Computed values

the gas-phase dissociation CF3CF=CHF → CHF=CF + CF3 (parent molecule: (Z)-1,2,3,3,3-pentafluoropropene) was studied in ωB97M-V//ωB97X-D3(BJ) (remark: not checked against measurements), where its bond dissociation energy at 0 K equals 4.78 eV.
Within ωB97M-V//ωB97X-D3(BJ), the dissociation of VOF3 into VF3 and O in the gas phase (remark: not checked against measurements; unsure, as CCSD(T) disagrees) is found to have a bond dissociation energy at 0 K of 5.18 eV.
the gas-phase dissociation Si(iBu)F3 → SiF3 + iBu was studied in B2GP-PLYP-D3(BJ)//ωB97X-D3(BJ) (remark: not checked against measurements), where its bond dissociation energy at 0 K equals 4.14 eV.
the gas-phase dissociation BMeBr2 → BMeBr + Br was studied in B2GP-PLYP-D3(BJ)//ωB97X-D3(BJ) (remark: not checked against measurements), where its bond dissociation energy at 0 K equals 4.34 eV.
the dissociation of SnHCl2 into SnCl2 and H in the gas phase was studied in ωB97M-V//ωB97X-D3(BJ) (remark: not checked against measurements), where its bond dissociation energy at 0 K equals 1.05 eV.
Within PBE0-D3(BJ)//ωB97X-D3(BJ), the gas-phase dissociation InMe2(GeH3) → InMe2 + GeH3 (remark: not checked against measurements) is found to have a bond dissociation energy at 0 K of 2.58 eV.
the gas-phase dissociation NiHI → NiH + I was studied in B2GP-PLYP-D3(BJ)//ωB97X-D3(BJ) (remark: not checked against measurements; spin-contaminated), where its bond dissociation energy at 0 K equals 2.58 eV.
the gas-phase dissociation WO2Et2 → WO2Et + C2H5 was studied in ωB97M-V//ωB97X-D3(BJ) (remark: not checked against measurements), where its bond dissociation energy at 0 K equals 3.19 eV.
the gas-phase dissociation GeMe3(NHtBu) → GeMe3 + NHtBu was studied in PBE0-D3(BJ)//ωB97X-D3(BJ) (remark: not checked against measurements), where its bond dissociation energy at 0 K equals 3.37 eV.
Within PBE0-D3(BJ)//ωB97X-D3(BJ), the dissociation of SiHF3 into SiHF2 and F in the gas phase (remark: not checked against measurements) is found to have a bond dissociation energy at 0 K of 6.72 eV.
Within PBE0-D3(BJ)//ωB97X-D3(BJ), the gas-phase dissociation SiCl2(NMe2)2 → SiCl(NMe2)2 + Cl (remark: not checked against measurements) is found to have a bond dissociation energy at 0 K of 4.81 eV.
the gas-phase dissociation Hdmpd → CH3CCHC(CH2)CH3 + CH3 (parent molecule: 2,4-dimethyl-1,3-pentadiene) was studied in r2SCAN-D4//ωB97X-D3(BJ) (remark: not checked against measurements), where its bond dissociation energy at 0 K equals 3.65 eV.